formula; space group; case; theory; a*; CIELAB yellow-blue coordinate b*; CIE 1976 a,b chroma; total solar absorptance of a smooth, flat surface [%]; visible light transmittance of a film 200 nm thick [%]; spectral width of the hyperbolic region [eV]
TiZr2Lu5N8; C2/m, #12; wavelength: 555, thickness: 200; DFT-PBEsol; -10; -5; 11; 50; 2; 0.00